DFT results

PBEsol on HSE06 geometries gives Pt_{Ga} in gallium mononitride (GaN) (charge state +2, total spin 1/2, point group approx. Cs) a sum of Ga atomic spin populations of 0.06 electrons, a sum of N atomic spin populations of 0.57 electrons and a sum of Pt atomic spin populations of 0.38 electrons. DD-PBE0 on HSE06 geometries gives Ge on Ga's site next to Ti on Ga's site in β-Ga2O3 [C2/m] (charge +1, spin 1/2, on the Ga site with 4 O at a mean 1.84 Å and the Ga site with 6 O at a mean 2.00 Å, about C1 symmetry) a sum of Ga atomic spin populations of 0.02 electrons, a sum of Ge atomic spin populations of 0.00 electrons, a sum of O atomic spin populations of 0.08 electrons and a sum of Ti atomic spin populations of 0.90 electrons. DFT-HSE06 gives Ga_{Zr}-Ta_{Zr} in m-zirconium(IV) oxide (-1 charge state, S = 1/2, symmetry close to C1) a sum of Ga atomic spin populations of 0.00 electrons, a sum of O atomic spin populations of 0.25 electrons, a sum of Ta atomic spin populations of 0.61 electrons and a sum of Zr atomic spin populations of 0.14 electrons.